Calculated properties

We ran rev-vdW-DF2 on a parallel bilayer of MoSi2N4 midway between AbBcBbA BcCaCcB and AbBcBbA CaAbAaC stacking (at +2% biaxial strain, sites lettered from the bottom, anions in capitals) (remark: not checked against measurements) and found that its energy difference from the AbBcBbA BcCaCcB stacking is 13.42 meV per unit cell and its d_int (distance between the layers' facing atomic planes) is 3.080 Å.

We ran r2SCAN+rVV10 on a bilayer of MoSiGeN4 (N-Si-N-Mo-N-Ge-N from the bottom) on WSi2N4 with its upper layer shifted 1/6 of the cell's long diagonal from AbBcBbA AbBcBbA stacking (sites lettered from the bottom, anions in capitals, strained to a common lattice, AbBcBbA BcCaCcB is at 1/3) (remark: not checked against measurements) and found that its energy difference from the AbBcBbA BcCaCcB stacking is 40.18 meV per unit cell, its d_int (distance between the layers' facing atomic planes) is 3.261 Å and its electrostatic potential difference (vacuum above minus vacuum below) is -552.3 mV.